First-principles data

intermetallic TiFeNiGa (F-43m) was studied in DFT-r2SCAN, where its relative change in magnetic moment per unit volumetric strain, (dM/M)/(dV/V) equals 2.21 and its bulk modulus under hydrostatic loading equals 167 GPa.
TlCdF3 (R3c) was studied in DFT-r2SCAN, where its energy spacing of the two uppermost valence bands equals 0.00 eV.
Within DFT-r2SCAN, LaPdZn (Pnma) is found to have a La 5d orbital occupancy per atom of 2.4, a barycentre of the filled part of the La 5d band referenced to the Fermi energy of -2.20 eV, a La 4f orbital occupancy per atom of 0.2, a barycentre of the filled part of the La 4f band referenced to the Fermi energy of -1.86 eV, a Pd 4d orbital occupancy per atom of 9.3 and a barycentre of the filled part of the Pd 4d band referenced to the Fermi energy of -3.31 eV.
BaCu12Si6 (R-3m) was studied in DFT-r2SCAN, where its minimum Cu–Si interatomic distance equals 2.33 Å and its minimum Ba–Cu interatomic distance equals 3.34 Å.